DFT results

Calculations on BaAuO2 in C2/m with r²SCAN+D3(BJ)-ATM yield an average DOS within approximately ±0.4 eV of the Fermi level of 1.109 states/eV per atom. Calculations on a neutral Si vacancy (VSi) (site 2 of 9) in WCo4NiSi9 in R3m (45 atoms per supercell, pure elements as reference) with optB88-vdW (remark: doubtful: it includes the strain energy of another functional's geometry) yield a ΔEf of 1.75 eV. Calculations on Au3O2 in R-3m with mTASK yield a computed bandgap energy of 0.00 eV. With HISS, we obtain for Mg substituting for Zr (site 1 of 4) in Zr5Te6 in P-3m1 (1 in 15) an average DOS within approximately ±0.4 eV of the Fermi level of 0.441 states/eV per atom. Calculations on a neutral O vacancy (VO) (site 1 of 3) in calcium metaniobate (CaNb2O6) in C2/m (36-atom supercell) with DSH yield a computed largest spacing between adjacent energy levels near the Fermi level of 4.175 eV and a computed energy gap between occupied and unoccupied states of 2.469 eV. Calculations on CoPt3Cu5 in Fmm2 with MACE-MPA-0 (machine-learned potential) yield a compression modulus of 166 GPa. Calculations on the (010) facet of Mg2ZnO3 in Ama2 (7.9 Å thick film) with r²SCAN+D3(BJ)-ATM yield a computed minimum direct band gap of 2.901 eV. Calculations on Ca4ZnO5 in I4 with HISS yield a computed minimum direct band gap of 5.876 eV.